Computed values

splitting of adsorbed O2 into 2 adsorbed oxygen atoms on the ruthenium (0001) surface bearing 1.9 acetylacetonate groups per square nanometer, 1.59 nm² cell, acac: acetylacetonate | harmonic transition-state theory on rev-vdW-DF2 (remark: this method missed its lab check on clean surfaces' barriers; an adsorbed state may be short-lived; no saddle, as the path falls straight to the products) | log10(kf/s⁻¹) at 200 °C 10.5 | log10(kf/s⁻¹) at 300 °C 10.9 | log10(kf/s⁻¹) at 400 °C 11.2
the reaction CH3CHO* → CH2CHO* + H* on Mo(110) | harmonic transition-state theory on optB88-vdW//rev-vdW-DF2 (remark: the same calculation in rev-vdW-DF2 missed its lab check on barriers) | log10(kf/s⁻¹) at 200 °C 9.6 | log10(kf/s⁻¹) at 300 °C 10.1 | log10(kf/s⁻¹) at 400 °C 10.5 | 300 °C reverse rate constant per site at unit coverages, log10(k/s⁻¹) 5.6 | log10 of the reactive sticking coefficient at 300 °C 0.0